Calculated properties

[DFT-r2SCAN] interstitial O in amorphous In-Ga-Zn-O with an In:Ga:Zn atomic ratio of 1:3:2, charge 0, as a peroxide ion, with O bonded to Ga at 1.87 Å, Zn at 2.07 Å, and O bonded to In at 2.19 Å, In at 2.25 Å (remark: a learned potential made the glass): O-O bond length = 1.488 Å, highest harmonic wavenumber of the defect's atoms, with the host held = 826 cm-1, mean Bader charge of that O = -0.70 e
[DFT-HSE06] hexagonal La2O3 in P-3m1, interstitial Ru (remark: a lower state may be missing; this method missed its lab check on levels): zero phonon line (hole capture at charge +1) = 3.39 eV, relaxation energy (hole capture at charge +1) = 1.50 eV, mean phonon energy (hole capture at charge +1) = 45 meV, lower bound on the Huang Rhys factor (hole capture at charge +1) = 33.1, classical barrier to nonradiative capture (hole capture at charge +1) = 0.59 eV, emission peak if radiative (hole capture at charge +1) = 1.89 eV